{"formula": "SmRhSi3", "sg": "I4mm", "xc": "DFT (r2SCAN)", "D(E_F) [per eV per atom]": 0.31}
{"formula": "VW3Cr2B4", "sg": "Amm2", "xc": "DFT (r2SCAN)", "D(E_F) [per eV per atom]": 0.44}
{"formula": "BaMg2Pb2", "sg": "P4/nmm", "xc": "DFT (r2SCAN)", "D(E_F) [per eV per atom]": 0.24}
{"formula": "Ti2NiPd", "sg": "Pmm2", "xc": "DFT (r2SCAN)", "D(E_F) [per eV per atom]": 0.93}